Simulation summary

Formula  System  Method  Bond distance of the new N-B bond in the product state [Å]  Bond distance of the new H-N bond in the product state [Å]
clean GaN(10-10)  reaction NH3(g) → NH2* + H* (dissociative adsorption; NH2 goes to the B atom and H to the N atom) at two bonded surface atoms (bare B and bare N), 1.32 nm² cell  r2SCAN+rVV10  1.49  1.02